Task: estimate the r2SCAN+rVV10 result for ZrNbTe4 (space group C2/m).
Answer: K_0 31 GPa

Task: estimate the HSEsol result for Ba₃(BO₃)As (space group #194).
Answer: theoretical energy band gap 2.15 eV